Calculated properties

Calculations on Zn5Al18O32 (P-42m) with HSE yield an average volume per atom of 9 Å³ per atom. Calculations on AlMgNd$_{3}$S$_{7}$ (P6$_{3}$, No. 173) with DD-r2SCANH (remark: 4f levels left out) yield a theoretical E$_{gap}$ of 3.9 eV. With r²SCAN, we obtain for a (110)-oriented surface of TaTi$_{2}$B$_{4}$ (Imm2, No. 44) a surface energy of 3.4 J/m2. Calculations on V$_{2}$SnLi$_{2}$O$_{6}$ (Pnma, No. 62) with r2SCAN+U yield an average volume per atom of 10 Å³ per atom. With r²SCAN, we obtain for Nb3Ni2Si (Cmcm) a net magnetic moment μ of 0.0 μB/atom. With r²SCAN, we obtain for Zn$_{3}$Ca$_{3}$Sb$_{4}$ (I$\bar{4}$3d, No. 220) a formation enthalpy of -0.7 eV per atom. With r2SCAN+U, we obtain for Cu$_{6}$GdLa$_{17}$O$_{36}$ (C2/m, No. 12) (remark: the magnetic order is undecided) a net magnetic moment μ of 0.1 μB/atom. With r2SCANh, we obtain for CaY2HfSe6 (C2/m) an average volume per atom of 29 Å³ per atom. With r²SCAN, we obtain for Th$_{7}$CeO$_{16}$ (C2/m, No. 12) an average volume per atom of 14 Å³ per atom. With r²SCAN, we obtain for Al$_{15}$Co$_{16}$B (Fm$\bar{3}$m, No. 225) a ρ$_{calc}$ of 6.33 g/cm³, a ΔE vs. competing phases of 53 meV/atom, a crystal binding energy relative to isolated atoms of 4.71 eV per atom and a N(E$_{F}$) of 0.16 per eV per atom. Calculations on Mg9PtSi10P20 (I-4) with HSE yield a theoretical E$_{gap}$ of 1.3 eV. Calculations on Fe$_{2}$Mn$_{4}$V$_{5}$ (P4/mmm, No. 123) with r²SCAN yield a ρ$_{calc}$ of 6.83 g/cm³, a ΔE vs. competing phases of -1 meV/atom, a crystal binding energy relative to isolated atoms of 4.35 eV per atom and a N(E$_{F}$) of 0.43 per eV per atom. Calculations on CsRbSc2Hf6N10 (Pm) with r²SCAN yield an average volume per atom of 13 Å³ per atom. With r²SCAN, we obtain for NiPd3Hg2Al3 (I4mm) an average volume per atom of 15 Å³ per atom. Calculations on a (311)-oriented surface of Sn$_{4}$LiSe$_{4}$S$_{4}$ (F$\bar{4}$3m, No. 216) with r²SCAN yield a surface energy of 0.3 J/m2. Calculations on Heusler Ni$_{2}$LiGe with r²SCAN yield a ρ$_{calc}$ of 7.38 g/cm³, a ΔE vs. competing phases of 7 meV/atom, a crystal binding energy relative to isolated atoms of 4.00 eV per atom and a N(E$_{F}$) of 0.63 per eV per atom. With r²SCAN, we obtain for Si$_{3}$B$_{4}$O$_{12}$ (I$\bar{4}$3d, No. 220) a net magnetic moment μ of 0.0 μB/atom. With GGA-PBEsol, we obtain for BaThB$_{2}$O$_{6}$ (R$\bar{3}$, No. 148) an average volume per atom of 15 Å³ per atom. Calculations on MnN (P6$_{3}$/mmc, No. 194) with r²SCAN yield an average surface energy γ$_{avg}$ of the Wulff particle of 1.06 J/m2, a fractional area of the dominant set of symmetry-equivalent faces on the Wulff polyhedron of 62 %, a flatness of the Wulff polyhedron of 1, a Wulff shape elongation of 1.3, a Wulff shape sphericity Ψ of 0.86 and an energy of formation of a 5 nm nanocrystal of -0.477 eV per atom. With r²SCAN, we obtain for the (011) surface of Sr24W8PN31 (Cm) a surface energy of 0.6 J/m2. With r²SCAN, we obtain for a (101)-oriented surface of CaB$_{2}$C$_{2}$ (I4/mcm, No. 140) a surface energy of 1.5 J/m2. Calculations on the Ca$_{\mathrm{Dy}}$ defect in Dy$_{9}$Pr$_{6}$H$_{4}$O$_{15}$F$_{11}$ (Amm2, No. 38) with derived from HSE06, and from the study of a defect (r2SCAN, against HSE06's band edges) (remark: 4f levels left out) yield an energy distance of the dopant acceptor level from the valence or conduction band edge, whichever is closer of 1.02 eV. Calculations on Bi$_{2}$Ca$_{4}$O (Pnma, No. 62) with r²SCAN yield an average volume per atom of 26 Å³ per atom. With r2SCAN+U+rVV10, we obtain for Ba$_{8}$Ti$_{6}$O$_{21}$ (P4/nmm, No. 129) a theoretical E$_{g}$ (direct) of 2.28 eV. Calculations on ZnCdSiO$_{4}$ (Pnma, No. 62) with r²SCAN yield an average volume per atom of 12 Å³ per atom. Calculations on Ga$_{2}$Pt$_{5}$ (Ibam, No. 72) with r²SCAN yield a ρ$_{calc}$ of 17.35 g/cm³, a ΔE vs. competing phases of 87 meV/atom, a crystal binding energy relative to isolated atoms of 5.30 eV per atom and a N(E$_{F}$) of 0.47 per eV per atom. Calculations on Zr3Co2CuSn3 (Imm2) with r²SCAN yield a net magnetic moment μ of 0.0 μB/atom. With r2SCAN+rVV10, we obtain for Nb14C6NTe7Se7 (P3) a net magnetic moment μ of 0.0 μB/atom. Calculations on Al$_{3}$AsSe$_{3}$ (Cmc2$_{1}$, No. 36) with r2SCAN+rVV10 yield an average volume per atom of 24 Å³ per atom. Calculations on Co$_{2}$Nd$_{2}$BaSi$_{2}$ (I4/mmm, No. 139) with r2SCAN+rVV10 yield an average volume per atom of 25 Å³ per atom. With r²SCAN, we obtain for IrRu$_{7}$B$_{16}$ (Pmm2, No. 25) a formation enthalpy of -0.3 eV per atom. With r²SCAN, we obtain for a (100)-oriented surface of AlLaCaSiO$_{6}$ (F$\bar{4}$3m, No. 216) (remark: may be polar) a surface energy of 1.7 J/m2.